Calculated properties

Si on C's site near the interface of SiO2 on 4H-SiC(11-20), 2.0 Å into the 4H-SiC from interface 2, at a site bonded to 4 Si by HSE (remark: one site in one model; one charge is only metastable; this method missed its lab check) => trap energy ET − EV for the 0/-1 transition, with EV of 4H-SiC 3.29 eV, ε(0/-1) relative to the conduction band minimum of 4H-SiC, measured downward -0.15 eV, trap energy ET − EV for the 0/-1 transition, with respect to the a-SiO2 valence band 5.40 eV, conduction band minimum of amorphous SiO2 minus the (0/-1) charge transition level 2.07 eV